First-principles data

| Compound | Space group | Method | Computed least direct gap [eV] |
|---|---|---|---|
| RbNa3Ga4Se6 | C2/m | r2SCAN+rVV10 | 1.72 |
| SrRuO3 | C2221 | hybrid DFT (HSE06) | 1.34 |